Computed values

Q: What does r²SCAN+rVV10//rev-vdW-DF2 give for CH₃C(CH)O(ads) → CH₃CO(ads) + CH(ads) on Pt(111) (remark: the same calculation in rev-vdW-DF2 missed its lab check)?
A: The forward barrier E_a,fwd, referenced to the adsorbed reactant is 0.77 eV.

Q: What does RPBE//rev-vdW-DF2 give for Ir(100): BHOC(CH₃)(CHC(CH₃)(O))* -> BOC(CH₃)(CHC(CH₃)(O))* + H* (remark: the saddle is mainly another motion than the bond's breaking)?
A: The forward barrier E_a,fwd, referenced to the adsorbed reactant is 0.07 eV.

Q: What does r²SCAN+rVV10//rev-vdW-DF2 give for the reaction NH3* → NH2* + H* on Mo(110) precovered with 3.6 PF3 per nm² (1.12 nm² cell) (remark: the same calculation in rev-vdW-DF2 missed its lab check on clean surfaces' barriers)?
A: The forward barrier E_a,fwd, referenced to the adsorbed reactant is 0.93 eV, the transition-state energy relative to the separately adsorbed products is 1.53 eV and the E_TS(covered) − E_TS(clean), both relative to the gas phase is -0.21 eV.

Task: estimate the r²SCAN+rVV10//rev-vdW-DF2 result for the loss of one H atom from adsorbed CH₃CH(CH₃)OH to the Ru(0001) surface, leaving CH₃CH(CH₂)OH* and H*, at a C₂H₅ precoverage of 4.9 per nm² (1.02 nm² surface supercell) (remark: the same calculation in rev-vdW-DF2 missed its lab check on clean surfaces' barriers; the layer has a lower arrangement that the search missed; the search may have missed a lower arrangement of the layer).
Answer: forward barrier E_a,fwd, referenced to the adsorbed reactant 0.86 eV and E_TS(covered) − E_TS(clean), both relative to the gas phase 0.61 eV

Task: estimate the RPBE//rev-vdW-DF2 result for the surface reaction AlH(CH₃)₂* → Al(CH₃)₂* + H* over NiAl(110) (Al/Ni termination) at an iPr-dad coverage of 1.2 per nm² (1.64 nm² cell, iPr-dad: 1,4-diisopropyl-1,4-diazabutadiene).
Answer: forward barrier E_a,fwd, referenced to the adsorbed reactant 0.12 eV, transition-state energy relative to the separately adsorbed products 0.18 eV and transition-state energy relative to the gas-phase reactant -0.63 eV

Task: estimate the r²SCAN+rVV10//rev-vdW-DF2 result for the reaction Al(hfac)I* → Al(hfac)* + I* on Al/Cu-terminated θ-CuAl2(101) (hfac: hexafluoroacetylacetonate) (remark: the same calculation in rev-vdW-DF2 missed its lab check).
Answer: forward barrier E_a,fwd, referenced to the adsorbed reactant 0.22 eV

Q: What does rev-vdW-DF2 give for CHC(O)O* dissociation to CC(O)O* + H* at the (100) surface of rhodium (remark: this method missed its lab check)?
A: The forward barrier E_a,fwd, referenced to the adsorbed reactant is 0.73 eV.

Q: What does rev-vdW-DF2 give for the reaction CH2CCC* → CH2C* + C2* on Co/Si-terminated CoSi2(110) (remark: this method missed its lab check; the barrier may be too low, as DFT didn't follow the whole path)?
A: The forward barrier E_a,fwd, referenced to the adsorbed reactant is 1.68 eV.

Q: What does rev-vdW-DF2 give for RuCl₂(CO)₂(a) → RuCl₂(CO)(a) + CO(a), RuAl(110), Al/Ru termination (remark: this method missed its lab check; an earlier saddle may be higher)?
A: The forward barrier E_a,fwd, referenced to the adsorbed reactant is 0.32 eV.

Q: What does r²SCAN+rVV10//rev-vdW-DF2 give for the reaction Ni(iPr-dad)* → Ni(CH3CH(CH3)NCHCHNC(CH3)CH3)* + H* on Ni/Si-terminated NiSi(010) (axes b < a < c) (iPr-dad: 1,4-diisopropyl-1,4-diazabutadiene) (remark: the same calculation in rev-vdW-DF2 missed its lab check; the surface itself rearranges)?
A: The forward barrier E_a,fwd, referenced to the adsorbed reactant is 0.67 eV.

Q: What does r²SCAN+rVV10//rev-vdW-DF2 give for the reaction SiHCl3* → SiCl3* + H* on Si-terminated tetragonal MoSi2(112) precovered with 3.6 (Cp) per nm² (1.65 nm² surface supercell) (remark: the same calculation in rev-vdW-DF2 missed its lab check on clean surfaces' barriers; the barrier may be too high, as the path starts above the reactants' lowest state; the layer rearranges into a higher form than its reference, and a lower one may exist; the search may have missed a lower arrangement of the layer; the barrier may be too low, as DFT didn't follow the whole path)?
A: The forward barrier E_a,fwd, referenced to the adsorbed reactant is 1.93 eV and the transition-state energy relative to the gas-phase reactant is 1.56 eV.

Task: estimate the r²SCAN+rVV10//rev-vdW-DF2 result for the reaction AlH(acac)* → AlH* + acac* on Al-terminated Ni₂Al₃(10-11) (acac: acetylacetonate) (remark: the same calculation in rev-vdW-DF2 missed its lab check).
Answer: forward barrier E_a,fwd, referenced to the adsorbed reactant 1.14 eV